Calculated properties

Task: estimate the MACE-MPA-0 (machine-learned potential) result for monoclinic RhAgP₂O₈ (C2/m).
Answer: enthalpy of formation -1.59 eV/atom

Q: What does SevenNet-l3i5 (machine-learned potential) give for orthorhombic HfV₂N (Cmmm)?
A: The enthalpy of formation is -0.72 eV/atom.

Q: What does SevenNet-0 (machine-learned potential) give for Ba3SnS4 (Pmm2)?
A: The enthalpy of formation is -1.71 eV/atom.

Task: estimate the DFT-PBEsol result for monoclinic Fe₉Al₂Ga (C2/c).
Answer: enthalpy of formation -0.17 eV/atom

Q: What does SevenNet-0 (machine-learned potential) give for monoclinic ordered Mg₀.₅Zn₀.₅PbP₂O₈ (C2/m)?
A: The enthalpy of formation is -1.91 eV/atom.

Q: What does DFT (LDA) give for tetragonal MoPt₅Cu₄ (P4/mmm) (remark: doubtful: it includes the strain energy of another functional's geometry)?
A: The enthalpy of formation is -0.17 eV/atom.

Task: estimate the rVV10 result for trigonal VSn₂PtSe₈ (P3m1).
Answer: enthalpy of formation -0.36 eV/atom

Task: estimate the DFT-r2SCAN result for orthorhombic ordered Hg₀.₂₅Zn₀.₇₅S₀.₅Se₀.₅ (Pmm2).
Answer: enthalpy of formation -0.73 eV/atom

Task: estimate the DFT-r2SCAN result for Pb2MgZnS4 (Pmmm).
Answer: enthalpy of formation -0.70 eV/atom

Task: estimate the DFT-HSE06 result for tetragonal Sr₂ZrPt₃Sb₄ (P-4m2).
Answer: enthalpy of formation -0.93 eV/atom

Q: What does r2SCAN+rVV10 give for hexagonal W₃TaSe₈ (P-6m2) (remark: doubtful: it includes the strain energy of another functional's geometry)?
A: The enthalpy of formation is -0.67 eV/atom.

Task: estimate the HSE06+D3(BJ) result for hexagonal niobium disulphide (NbS₂) (P6₃/mmc) (remark: doubtful: it includes the strain energy of another functional's geometry).
Answer: enthalpy of formation -1.22 eV/atom
In experiments on NbS2 (phase not stated), the formation enthalpy is -356 kJ/mol (298.15 K).

Q: What does DFT (LDA) give for rhombohedral Ge₃H₁₂AlN (R3m) (remark: doubtful: it includes the strain energy of another functional's geometry)?
A: The enthalpy of formation is -0.01 eV/atom.

Q: What does DFT-r2SCAN give for tetragonal MnIr₄Ge₆ (I-42m) (remark: not the ground state)?
A: The enthalpy of formation is -0.29 eV/atom.

Q: What does r2SCAN+rVV10 give for hexagonal W₂TiSe₆ (P-6m2)?
A: The enthalpy of formation is -0.77 eV/atom.

Q: What does DFT-PBEsol give for tetragonal Ba₂Au₂STeF₂ (P4mm)?
A: The enthalpy of formation is -1.88 eV/atom.

Q: What does MACE-MPA-0 (machine-learned potential) give for tetragonal InRuNi₂C (P4/mmm)?
A: The enthalpy of formation is 0.04 eV/atom.

Task: estimate the WC result for MnFe5Pd2 (I4/mmm) (remark: doubtful: it includes the strain energy of another functional's geometry).
Answer: enthalpy of formation 0.14 eV/atom

Task: estimate the HSE06+D3(BJ) result for triclinic C₁₄H₁₂Ag₂F₆N₄S₄ (P-1) (remark: doubtful: the cell isn't fully relaxed).
Answer: enthalpy of formation -0.34 eV/atom

Task: estimate the DFT-r2SCAN result for tetragonal MgHfRh₄Zn₂ (I4mm).
Answer: enthalpy of formation -0.73 eV/atom

Task: estimate the PET-OMAD-S (machine-learned potential) result for orthorhombic Tl₂ZnS₂ (Ibam).
Answer: enthalpy of formation -0.44 eV/atom

Q: What does DFT-HSE06 give for tetragonal MoAlGe (I4mm)?
A: The enthalpy of formation is -0.20 eV/atom.

Task: estimate the BLYP result for Ti3Co2RuSi3 (Amm2).
Answer: enthalpy of formation -0.64 eV/atom

Task: estimate the DFT-PBEsol result for tetragonal Al₅PtPd₂ (I4/mmm).
Answer: enthalpy of formation -0.68 eV/atom

Q: What does RPA@r2SCAN give for LiNCO (Cmcm)?
A: The enthalpy of formation is -1.03 eV/atom.

Q: What does DFT-r2SCAN give for tetragonal BeAg₂SiTe₄ (I-42m)?
A: The enthalpy of formation is -0.14 eV/atom.

Q: What does MS0 give for Zr2TiTaS8 (P-3m1) (remark: doubtful: it includes the strain energy of another functional's geometry)?
A: The enthalpy of formation is -1.40 eV/atom.

Task: estimate the r2SCAN+rVV10 result for orthorhombic RuCo₂CuRh₂Al₆ (Pmm2).
Answer: enthalpy of formation -0.73 eV/atom

Task: estimate the MACE-MPA-0 (machine-learned potential) result for HfPt6Ag (Amm2).
Answer: enthalpy of formation -0.56 eV/atom

Task: estimate the DFT-PBEsol result for Sb4As2SeS2 (P-1) (P-1 order).
Answer: enthalpy of formation -0.09 eV/atom

Q: What does DFT-PBEsol give for trigonal Ge₆SSe₄Te (P3m1)?
A: The enthalpy of formation is -0.21 eV/atom.

Q: What does revTPSS give for tetragonal ordered MgZr₀.₅Ti₀.₅O₃ (P4/mmm)?
A: The enthalpy of formation is -2.50 eV/atom.